Al, migration of the Sn_{Al}–V_{Al} pair, path: the lowest for long-range travel by DFT-r2SCAN (remark: the same calculation in PBEsol missed its lab check) → lowest principal value of the saddle's elastic dipole less the ground state's orientation average (positive if it expands the crystal) -0.5 eV, middle principal value of the saddle's elastic dipole less the ground state's orientation average (positive if it expands the crystal) 2.0 eV, highest principal value of the saddle's elastic dipole less the ground state's orientation average (positive if it expands the crystal) 5.9 eV
rock-salt TiN (Fm-3m), Zn migration by the vacancy mechanism, path: the lowest for long-range travel, on Ti's site, paired with a vacancy of Ti by DFT-r2SCAN (remark: a rival form or path lies close; not checked against measurements) → lowest principal value of the saddle's elastic dipole less the ground state's orientation average (positive if it expands the crystal) 4.4 eV, middle principal value of the saddle's elastic dipole less the ground state's orientation average (positive if it expands the crystal) 10.1 eV, highest principal value of the saddle's elastic dipole less the ground state's orientation average (positive if it expands the crystal) 23.0 eV
diamond (C), diffusion of interstitial Ag, path: the lowest for long-range travel, charge 0 by DFT-r2SCAN (remark: a change of spin could lower the barrier; a rival form or path lies close; this method missed its lab check) → lowest principal value of the saddle's elastic dipole less the ground state's orientation average (positive if it expands the crystal) -27.1 eV, middle principal value of the saddle's elastic dipole less the ground state's orientation average (positive if it expands the crystal) 15.5 eV, highest principal value of the saddle's elastic dipole less the ground state's orientation average (positive if it expands the crystal) 16.0 eV
cubic BN, diffusion of interstitial Na, path: the lowest for long-range travel, charge +1 by DFT-PBEsol (remark: not checked against measurements) → lowest principal value of the saddle's elastic dipole less the ground state's orientation average (positive if it expands the crystal) -20.1 eV, middle principal value of the saddle's elastic dipole less the ground state's orientation average (positive if it expands the crystal) 21.6 eV, highest principal value of the saddle's elastic dipole less the ground state's orientation average (positive if it expands the crystal) 21.6 eV
bixbyite In2O3 (Ia-3), diffusion of interstitial Al, path: the lowest for long-range travel, charge +3 by DFT-r2SCAN (remark: not checked against measurements) → lowest principal value of the saddle's elastic dipole less the ground state's orientation average (positive if it expands the crystal) -12.2 eV, middle principal value of the saddle's elastic dipole less the ground state's orientation average (positive if it expands the crystal) 0.1 eV, highest principal value of the saddle's elastic dipole less the ground state's orientation average (positive if it expands the crystal) 1.2 eV
Ru, diffusion of interstitial O, path: the lowest for long-range travel along one line by RPBE (remark: the same calculation in PBEsol missed its lab check) → lowest principal value of the saddle's elastic dipole less the ground state's orientation average (positive if it expands the crystal) -18.6 eV, middle principal value of the saddle's elastic dipole less the ground state's orientation average (positive if it expands the crystal) 8.9 eV, highest principal value of the saddle's elastic dipole less the ground state's orientation average (positive if it expands the crystal) 8.9 eV
rhombohedral AlLaO3, diffusion of interstitial C, path: the lowest for long-range travel within one plane, charge +4 by DFT-PBEsol (remark: rough, as the host's stress is far from linear; a rival form or path lies close; depends on the cell's size; not checked against measurements) → lowest principal value of the saddle's elastic dipole less the ground state's orientation average (positive if it expands the crystal) -13.0 eV, middle principal value of the saddle's elastic dipole less the ground state's orientation average (positive if it expands the crystal) 3.3 eV, highest principal value of the saddle's elastic dipole less the ground state's orientation average (positive if it expands the crystal) 24.6 eV
monoclinic Ga2O3, migration of the Zr_{Ga}–V_{Ga} pair, path: the lowest for long-range travel along one line, charge -2 by DFT-PBEsol (remark: depends on the cell's size; a rival form or path lies close; not checked against measurements) → lowest principal value of the saddle's elastic dipole less the ground state's orientation average (positive if it expands the crystal) -7.0 eV, middle principal value of the saddle's elastic dipole less the ground state's orientation average (positive if it expands the crystal) -1.5 eV, highest principal value of the saddle's elastic dipole less the ground state's orientation average (positive if it expands the crystal) 15.1 eV
Mo, migration of the Cu_{Mo}–V_{Mo} pair, path: the lowest for long-range travel by RPBE (remark: the same calculation in PBEsol missed its lab check) → lowest principal value of the saddle's elastic dipole less the ground state's orientation average (positive if it expands the crystal) -3.9 eV, middle principal value of the saddle's elastic dipole less the ground state's orientation average (positive if it expands the crystal) 0.6 eV, highest principal value of the saddle's elastic dipole less the ground state's orientation average (positive if it expands the crystal) 2.0 eV
monoclinic HfO2 (P21/c), N migration by the vacancy mechanism, path: the lowest for long-range travel along one line, on O's site, paired with a vacancy of O, charge +1 by DFT-HSE06 (remark: a rival form or path lies close; not checked against measurements) → lowest principal value of the saddle's elastic dipole less the ground state's orientation average (positive if it expands the crystal) -8.4 eV, middle principal value of the saddle's elastic dipole less the ground state's orientation average (positive if it expands the crystal) -1.9 eV, highest principal value of the saddle's elastic dipole less the ground state's orientation average (positive if it expands the crystal) 2.1 eV
CuAu-I ordered As2GaIn (P-4m2), diffusion of interstitial O, an ordered alloy, path: the lowest for long-range travel within one plane, charge 0 by DFT-HSE06 (remark: a rival form or path lies close; not checked against measurements) → lowest principal value of the saddle's elastic dipole less the ground state's orientation average (positive if it expands the crystal) -2.9 eV, middle principal value of the saddle's elastic dipole less the ground state's orientation average (positive if it expands the crystal) 1.1 eV, highest principal value of the saddle's elastic dipole less the ground state's orientation average (positive if it expands the crystal) 2.3 eV
Ge, diffusion of interstitial Mg, path: the lowest for long-range travel, charge +2 by DFT-HSE06 (remark: the same calculation in r2SCAN missed its lab check) → lowest principal value of the saddle's elastic dipole less the ground state's orientation average (positive if it expands the crystal) -1.0 eV, middle principal value of the saddle's elastic dipole less the ground state's orientation average (positive if it expands the crystal) 4.1 eV, highest principal value of the saddle's elastic dipole less the ground state's orientation average (positive if it expands the crystal) 4.1 eV
Cu, migration of the In_{Cu}–V_{Cu} pair, path: the lowest for long-range travel by DFT-r2SCAN (remark: the same calculation in PBEsol missed its lab check) → lowest principal value of the saddle's elastic dipole less the ground state's orientation average (positive if it expands the crystal) -1.1 eV, middle principal value of the saddle's elastic dipole less the ground state's orientation average (positive if it expands the crystal) 0.8 eV, highest principal value of the saddle's elastic dipole less the ground state's orientation average (positive if it expands the crystal) 6.0 eV
AlN, diffusion of interstitial O, path: the lowest for long-range travel within one plane, charge -2 by DFT-HSE06 (remark: not checked against measurements) → lowest principal value of the saddle's elastic dipole less the ground state's orientation average (positive if it expands the crystal) -1.7 eV, middle principal value of the saddle's elastic dipole less the ground state's orientation average (positive if it expands the crystal) 2.9 eV, highest principal value of the saddle's elastic dipole less the ground state's orientation average (positive if it expands the crystal) 9.3 eV
monoclinic O2Zr, diffusion of interstitial C, path: the lowest for long-range travel within one plane, charge -2 by DFT-PBEsol (remark: not checked against measurements) → lowest principal value of the saddle's elastic dipole less the ground state's orientation average (positive if it expands the crystal) -9.1 eV, middle principal value of the saddle's elastic dipole less the ground state's orientation average (positive if it expands the crystal) 1.1 eV, highest principal value of the saddle's elastic dipole less the ground state's orientation average (positive if it expands the crystal) 7.5 eV
hexagonal La2O3 (P-3m1), diffusion of interstitial Ga, path: the lowest for long-range travel within one plane, charge +1 by DFT-PBEsol (remark: a rival form or path lies close; not checked against measurements) → lowest principal value of the saddle's elastic dipole less the ground state's orientation average (positive if it expands the crystal) 4.0 eV, middle principal value of the saddle's elastic dipole less the ground state's orientation average (positive if it expands the crystal) 10.6 eV, highest principal value of the saddle's elastic dipole less the ground state's orientation average (positive if it expands the crystal) 19.7 eV